{"formula": "Ca/Nb co-substituted wurtzite GaN with cation-site fractions of 16.7% Ca and 8.33% Nb", "case": "stress-free, one quasi-random Ga36Ca8Nb4N48 cell", "xc": "r2SCAN+rVV10", "remark": "not checked against measurements", "longitudinal wave velocity along the c axis at constant electric displacement [km s⁻¹]": 6.96}
{"formula": "Mg/Ge co-substituted wurtzite GaN with cation-site fractions of 25% Mg and 25% Ge", "case": "stress-free, one quasi-random Ga24Mg12Ge12N48 cell", "xc": "HSE", "remark": "not checked against measurements", "longitudinal wave velocity along the c axis at constant electric displacement [km s⁻¹]": 8.07}
{"formula": "wurtzite AlN with 4.17% B on the cation sublattice", "case": "stress-free, one quasi-random Al46B2N48 cell", "xc": "LDA", "longitudinal wave velocity along the c axis at constant electric displacement [km s⁻¹]": 11.07}
{"formula": "Zn/Zr co-substituted wurtzite AlN with cation-site fractions of 12.5% Zn and 12.5% Zr", "case": "stress-free, one quasi-random Al36Zn6Zr6N48 cell", "xc": "GGA-PBEsol", "longitudinal wave velocity along the c axis at constant electric displacement [km s⁻¹]": 8.52}
{"formula": "Mg/Ta co-substituted wurtzite GaN with cation-site fractions of 8.33% Mg and 4.17% Ta", "case": "stress-free, one quasi-random Ga42Mg4Ta2N48 cell", "xc": "r2SCAN+rVV10", "remark": "not checked against measurements", "longitudinal wave velocity along the c axis at constant electric displacement [km s⁻¹]": 7.73}
{"formula": "Zn/Ti co-substituted wurtzite AlN with cation-site fractions of 16.7% Zn and 16.7% Ti", "case": "(0001) film at -3% biaxial strain, one quasi-random Al32Zn8Ti8N48 cell", "xc": "r2SCAN+rVV10", "remark": "not checked against measurements", "longitudinal wave velocity along the c axis at constant electric displacement [km s⁻¹]": 9.85}
{"formula": "wurtzite GaN:Zr with 12.5% cation-site substitution and 4.17% of cation sites vacant for charge compensation", "case": "stress-free, one quasi-random Ga40Zr6N48 cell", "xc": "GGA-PBEsol", "remark": "not checked against measurements", "longitudinal wave velocity along the c axis at constant electric displacement [km s⁻¹]": 6.90}
{"formula": "Mg/W co-substituted wurtzite AlN with cation-site fractions of 12.5% Mg and 4.17% W", "case": "stress-free, one quasi-random Al40Mg6W2N48 cell", "xc": "r2SCAN+rVV10", "longitudinal wave velocity along the c axis at constant electric displacement [km s⁻¹]": 9.51}
{"formula": "wurtzite Ga0.75Sc0.25N with 12.5% In on the cation sublattice", "case": "stress-free, one quasi-random Ga30Sc12In6N48 cell", "xc": "r2SCAN+rVV10", "remark": "not checked against measurements", "longitudinal wave velocity along the c axis at constant electric displacement [km s⁻¹]": 7.02}
{"formula": "wurtzite AlN with 8.33% In on the cation sublattice", "case": "(0001) film at -1% biaxial strain, one quasi-random Al44In4N48 cell", "xc": "r²SCAN", "remark": "not checked against measurements", "longitudinal wave velocity along the c axis at constant electric displacement [km s⁻¹]": 10.50}
{"formula": "wurtzite AlN with Hf on 18.8% of the cation sites and compensating vacancies on 6.25% of the cation sites", "case": "stress-free, one quasi-random Al36Hf9N48 cell", "xc": "LDA", "longitudinal wave velocity along the c axis at constant electric displacement [km s⁻¹]": 7.34}
{"formula": "wurtzite GaN with 4.17% La on the cation sublattice", "case": "stress-free, one quasi-random Ga46La2N48 cell", "xc": "r2SCAN+rVV10", "remark": "not checked against measurements", "longitudinal wave velocity along the c axis at constant electric displacement [km s⁻¹]": 7.79}
{"formula": "Ca/Ti co-substituted wurtzite Al0.67Sc0.33N with cation-site fractions of 2.08% Ca and 2.08% Ti", "case": "stress-free, one quasi-random Al30Sc16TiCaN48 cell", "xc": "GGA-PBEsol", "longitudinal wave velocity along the c axis at constant electric displacement [km s⁻¹]": 8.30}
{"formula": "wurtzite polymorph of AlN with 4.17 vacancies per 100 cation sites charge-balanced by 4.17 vacancies per 100 N sites", "case": "stress-free, Al46N46 cell", "xc": "GGA-PBEsol", "longitudinal wave velocity along the c axis at constant electric displacement [km s⁻¹]": 9.97}
{"formula": "wurtzite AlN with 33.3% Nd on the cation sublattice", "case": "stress-free, one quasi-random Al32Nd16N48 cell", "xc": "HSE", "longitudinal wave velocity along the c axis at constant electric displacement [km s⁻¹]": 7.03}
{"formula": "Be/Sn co-substituted wurtzite AlN with cation-site fractions of 16.7% Be and 16.7% Sn", "case": "stress-free, one quasi-random Al32Be8Sn8N48 cell", "xc": "GGA-PBEsol", "longitudinal wave velocity along the c axis at constant electric displacement [km s⁻¹]": 9.13}